We ran MS1 on orthorhombic V2IrRh (space group Cmmm) (SL with (m, n) = (1, 1)) (remark: doubtful: it includes the strain energy of another functional's geometry) and found that its formation energy is -0.55 eV per atom.
We ran DFT-PBEsol on trigonal TlSnBi (space group P3m1) and found that its formation energy is 0.02 eV per atom.
We ran RPA@r²SCAN on 3R-copper indium oxide and found that its formation energy is -1.39 eV per atom.
When monoclinic Rb2Al2AsP (space group P2/c) (SL with (m, n) = (2, 2)) is calculated with DFT-HSE06, the formation energy is -0.52 eV per atom.
When rhombohedral CrGeO2 (space group R-3m) is calculated with RPA@r²SCAN, the formation energy is -1.59 eV per atom.
When YTi2Co (space group P21/m) is calculated with DFT-r2SCAN, the formation energy is -0.06 eV per atom.
In the lab, CuInTe2 (I-42d) shows a formation enthalpy of -107.1 kJ/mol. When orthorhombic copper indium telluride (CuInTe2) (space group Pmn21) is calculated with SOGGA (remark: doubtful: it includes the strain energy of another functional's geometry), the formation energy is -0.13 eV per atom.
We ran DFT-PBEsol on orthorhombic AgIn (space group Pnma) and found that its formation energy is -0.04 eV per atom.
When Ni4AlGaSi2Ge4 (space group P1) (2 + 2 superlattice) is calculated with DFT-r2SCAN, the formation energy is -0.26 eV per atom.
We ran DFT-HSE06 on WPd4 (space group I4/m) (remark: doubtful: it includes the strain energy of another functional's geometry) and found that its formation energy is -0.13 eV per atom.
We ran DFT-PBEsol on orthorhombic NbPtGe (space group Pnma) and found that its formation energy is -0.59 eV per atom.
We ran DFT-HSE06 on orthorhombic Ir2Rh4Al3Ga3 (space group Pmmm) (SL with (m, n) = (2, 2)) and found that its formation energy is -1.05 eV per atom.
We ran rSCAN on tetragonal HfZrNi2Au2Si4 (space group P-4m2) (SL with (m, n) = (1, 1)) (remark: doubtful: it includes the strain energy of another functional's geometry) and found that its formation energy is -0.47 eV per atom.
When tetragonal BaPtGaGe2 (space group I4mm) is calculated with DFT-r2SCAN, the formation energy is -0.70 eV per atom.
We ran PET-OMAD-S (machine-learned potential) on hexagonal MgAu2Ga (space group P63/mmc) and found that its formation energy is -0.45 eV per atom.
We ran DFT-PBEsol on orthorhombic NiPtGe4 (space group P21212) (SL with (m, n) = (2, 2)) and found that its formation energy is -0.29 eV per atom.
When tetragonal TiNbMoRu4Ag (space group P4/mmm) (SL with (m, n) = (1, 1)) is calculated with DFT-r2SCAN, the formation energy is -0.13 eV per atom.
We ran PET-OMAD-S (machine-learned potential) on monoclinic Ba3STeSe (space group P2/m) (SL with (m, n) = (1, 1)) and found that its formation energy is -1.94 eV per atom.
When tetragonal ordered Ta0.25Nb0.75Co (space group I4mm) is calculated with SevenNet-l3i5 (machine-learned potential) (remark: doubtful: it relaxed to a cell whose proportions differ from the given one's by over 8%), the formation energy is -0.10 eV per atom.
We ran MACE-MPA-0 (machine-learned potential) on CaCoSn (space group P4/nmm) and found that its formation energy is -0.33 eV per atom.
When orthorhombic InCrFBrCl (space group Pmmm) (SL with (m, n) = (1, 1)) is calculated with vdW-DF2 (remark: doubtful: it includes the strain energy of another functional's geometry), the formation energy is -1.61 eV per atom.
When LiIn2AsS2 (space group I-4m2) is calculated with DFT-r2SCAN, the formation energy is -0.87 eV per atom.
When KNaIn2As2 (space group P21/m) (2 + 2 superlattice) is calculated with DFT (LDA) (remark: doubtful: it includes the strain energy of another functional's geometry), the formation energy is -0.42 eV per atom.
We ran RPA@r²SCAN on tetragonal Sc2HfIn (space group P4/mmm) and found that its formation energy is -0.24 eV per atom.